Simulation summary

1. one titanium atom replacing a host atom 1.7 Å beneath the (100) face of ferromagnetic nickel: rev-vdW-DF2 height h of Ti above the top atoms of the bare surface -1.60 Å, off-center displacement of Ti 0.09 Å, shortest Ti–Ni distance 2.45 Å, QTAIM charge of Ti 1.27 e, change in the slab's magnetic moment -3.7 μB, Δr_max (host atoms) 0.09 Å
2. Ti in place of one Ir atom 0.7 Å below the stepped Ir(211) surface: rev-vdW-DF2 height h of Ti above the top atoms of the bare surface -0.64 Å, off-center displacement of Ti 0.07 Å, shortest Ti–Ir distance 2.58 Å, QTAIM charge of Ti 1.44 e, Δr_max (host atoms) 0.06 Å
3. Ti in place of one Ru atom in the top plane of the Al/Ru-terminated RuAl(110) surface: rev-vdW-DF2 height h of Ti above the top atoms of the bare surface -0.19 Å, off-center displacement of Ti 0.17 Å, shortest Ti–Ru distance 2.59 Å, shortest Ti–Al distance 2.65 Å, QTAIM charge of Ti 1.05 e, Δr_max (host atoms) 0.28 Å
4. W(100) with one W atom 4.6 Å below the surface replaced by Ti: rev-vdW-DF2 height h of Ti above the top atoms of the bare surface -4.64 Å, off-center displacement of Ti 0.00 Å, shortest Ti–W distance 2.72 Å, QTAIM charge of Ti 1.10 e, Δr_max (host atoms) 0.02 Å
5. Ti-substituted C54-TiSi2(111) (Si-terminated, one Si → Ti, site depth 3.1 Å), a < b < c setting: rev-vdW-DF2 (remark: the clean surface is partly reconstructed) height h of Ti above the top atoms of the bare surface -3.05 Å, off-center displacement of Ti 0.14 Å, shortest Ti–Si distance 2.62 Å, distance d(Ti–Ti) to the nearest Ti 2.68 Å, QTAIM charge of Ti 0.92 e, Δr_max (host atoms) 0.22 Å
6. substitutional Ti atom in the top layer of Pd(111): rev-vdW-DF2 height h of Ti above the top atoms of the bare surface -0.24 Å, off-center displacement of Ti 0.24 Å, shortest Ti–Pd distance 2.55 Å, QTAIM charge of Ti 1.43 e, Δr_max (host atoms) 0.06 Å
7. substitutional Ti at a top-layer Si site of the Si-terminated NbSi2(10-12) surface: rev-vdW-DF2 height h of Ti above the top atoms of the bare surface 0.28 Å, off-center displacement of Ti 0.67 Å, shortest Ti–Si distance 2.50 Å, shortest Ti–Nb distance 2.63 Å, QTAIM charge of Ti 0.73 e, Δr_max (host atoms) 0.16 Å